Calculated properties

| Crystal | Space group | System | Method | Lattice strain Δd/d0 of the (0001) planes [%] |
|---|---|---|---|---|
| Cd2SeTe | P3m1 | +3% biaxial strain in the (0001) plane | PBE | -2.250 |
| MgZnO2 | P3m1 | -3% biaxial strain in the (0001) plane | LDA | 3.227 |
| h-BN | P63/mmc | +1.2% biaxial strain in the (0001) plane | rev-vdW-DF2 | 0.200 |
| trigonal Hf₂ZrSSe₅ | P3m1, #156 | +0.8% biaxial strain in the (0001) plane | PBE+D3(BJ) | -0.316 |
| Zr4Ti2NbN7 | R-3m | +1% biaxial strain in the (0001) plane | PBE | -0.906 |
| trigonal CdAs₂O₆ | P-31m, #162 | +1.5% biaxial strain in the (0001) plane | PBEsol | -1.290 |
| HfN | P63/mmc | -1.5% biaxial strain in the (0001) plane | PBEsol | 0.766 |
| trigonal Na₂PdC₂ | P-3m1, #164 | +1.2% biaxial strain in the (0001) plane | PBEsol | -0.103 |
| rhombohedral HfZrMo₄N₆ | R3, #146 | -0.8% biaxial strain in the (0001) plane | PBE | 0.390 |
| trigonal ordered GaAs₀.₈₇₅P₀.₁₂₅ | P3m1, #156 | -1.6% biaxial strain in the (0001) plane | PBEsol | 0.630 |
| PdMnSbBi | P3m1 | -0.75% biaxial strain in the (0001) plane | PBEsol | 0.838 |
| rhombohedral ordered Ge₀.₇₅Si₀.₂₅O₂ | R-3, #148 | -1.2% biaxial strain in the (0001) plane | PBEsol | 0.702 |
| trigonal ordered GaTe₀.₅Se₀.₅ | P3m1, #156 | +1.2% biaxial strain in the (0001) plane | PBE+D3(BJ) | -0.878 |
| trigonal Mg₂ZnO₃ | P-3m1, #164 | +1.5% biaxial strain in the (0001) plane | PBEsol | -0.793 |
| rhombohedral Y₂Sc₅N₇ | R-3m, #166 | -0.75% biaxial strain in the (0001) plane | r2SCAN | 0.329 |
| trigonal InGaPAs | P3m1, #156 | +1% biaxial strain in the (0001) plane | PBE | -0.409 |